First-principles data

compound & space group & method & result \\
\hline
NaTaO2 & P63/mmc & DFT-r2SCAN & distance to the next valence band 0.42 eV \\
CaYAuSi3 & Fmmm & DFT-r2SCAN & permittivity at 633 nm (ε1) 12; permittivity at 633 nm (ε2) 15 \\
monoclinic C4H12I3O2S2Tl & C2/c, monoclinic & r2SCAN+rVV10 & field gradient Vzz (Tl) 22.1 ×10²¹ V/m²; field gradient's asymmetry (Tl) 0.13; field gradient Vzz (O) 16.4 ×10²¹ V/m²; field gradient's asymmetry (O) 0.13; quadrupole coupling size (O) 10.1 MHz; highest NQR line (O) 3.03 MHz \\
hexagonal La3Mg3IrAu2 & P-62m, hexagonal & DFT-r2SCAN & resistivity times mean free path along worst axis 20.0 ×10⁻¹⁶ Ω m² \\